First-principles data

1. F_O in amorphous In-Zn oxide (In:Zn = 1:1), EF = E_CBM, μ referenced to ½F2 and ½O2: r2SCAN meta-GGA (remark: a learned potential made the glass; not checked against measurements; the sites that gave a value needn't be typical; some sites trap no further electrons; some of its traps are shallow in r2SCAN, and may ionise in a larger cell) standard deviation of the formation energy over sites, charge state -1 1.12 eV